[GGA-PBE] Ba2FeTaO6 [P4/mmm], N substituting for O (next to 1 Ta), 8.33% N (remark: doubtful: the average over energy may be far from the value at the Fermi level itself, and can even change the other way): electronic density of states near the Fermi level (within about 0.4 eV) = 0.176 states/eV per atom, spin polarisation near the Fermi level = -19.42 %
[GGA-PBE] Ta2VN3 [P-6, #174], Nb_{Ta} (6-fold site), -2.25% equibiaxial strain parallel to (0001), Nb doping level 8.33% (remark: doubtful): electronic density of states near the Fermi level (within about 0.4 eV) = 0.189 states/eV per atom